[r2SCAN+U and HSE06] CoLaF5 (space group C2/c, monoclinic): static relative permittivity = 7.6
[r2SCAN+U and HSE06] CaCr(CO3)2 (space group P-1): static relative permittivity = 12.3
[r2SCAN meta-GGA] BaPbGeO4 (space group P212121): static relative permittivity = 13.9
[r2SCAN and HSE06] GdY3O6 (space group C2): static relative permittivity = 12.9